Computed values

## OsO2 (P42/mnm)
r2SCAN results
reflectance at 450 nm: 10 %
reflectance at 550 nm: 72 %
reflectance at 633 nm: 77 %
reflectance at 650 nm: 77 %

## tetragonal Sc₂V₃Si₄ (P4₁2₁2)
r2SCAN results
volume per atom: 15 Å³ per atom

## Tl4CePu3O12 (C2/m)
r2SCAN+U results
energy above the hull (EAH): 173 meV per atom
density: 9.72 g/cc

## cubic HfPdAgIn (F-43m)
r2SCAN results
volume per atom: 18 Å³ per atom

## AlPaTiO6 (P-31c)
HSE06 results
calculated minimum direct band gap: 4.55 eV
calculated band gap with SOC: 4.44 eV
calculated SOC-corrected minimum direct gap: 4.50 eV

## monoclinic ZnTi(BO₃)₂ (P2₁/c)
r2SCAN results
formation enthalpy: -2.6 eV/atom

## trigonal SrCaZn₂Ge₂ (P-3m1)
r2SCAN results
calculated VBM–CBM gap: 0.0 eV

## monoclinic Pt₂Ag₂Au₃ (C2/m)
r2SCAN results
reflectance at 450 nm: 56 %
reflectance at 550 nm: 60 %
reflectance at 633 nm: 63 %
reflectance at 650 nm: 63 %